Computed values

LDA gives Ga-doped rutile TiO2 with 2 Ga replacing Ti and 1 O vacancy per 8 formula units (most stable configuration found, (110)-oriented film coherently strained on SnO2, P1 symmetry, ideal rutile axes with a ≤ b) (remark: not checked against measurements; for one orientation of the dopants; the film keeps a shear from its dopants' order) a cell length a of 4.498 Å, a b lattice parameter of 4.544 Å and a c-axis lattice constant of 3.192 Å.
PBEsol gives layered hexagonal (held flat) AlN with C on 4.17% of the anion sites and O on 4.17% of the anion sites (fully relaxed Al48C2N44O2 supercell) (remark: not checked against measurements) an a-axis lattice parameter of 3.304 Å and a c-axis lattice parameter of 4.164 Å.
LDA gives Mg-substituted wurtzite ZnS (41.7% cation-site substitution) (fully relaxed, single Zn28Mg20S48 SQS) (remark: not checked against measurements) an a-axis lattice parameter of 3.835 Å and a c-axis lattice parameter of 6.252 Å.
PBEsol predicts that B6Nb5 (space group Cmmm) (in the setting with a < b) has an a-axis length of 3.1403 Å, a b-axis lattice constant of 22.6864 Å and a c-axis lattice parameter of 3.2821 Å.